DFT results

Q: What does PBE+D3(BJ) give for a 2D sheet of platinum sulfide PtS2 (P-3m1) (2 monolayers)?
A: The average electron effective mass is 0.36 m_e.

Task: estimate the PW91 result for Sc3InGa2Al2O12 (R3).
Answer: average electron effective mass 0.43 m_e